Computed values

| Compound | Space group | Functional | Shear modulus [GPa] | Young's modulus [GPa] | Poisson ratio | Density [g/cm³] | Hydrostatic bulk modulus [GPa] | Universal anisotropy index |
|---|---|---|---|---|---|---|---|---|
| orthorhombic InSbTe3 | Pnma, No. 62 | r²SCAN+rVV10 | 9.5 | 24.2 | 0.28 | 5.90 | 16.7 | 2.1 |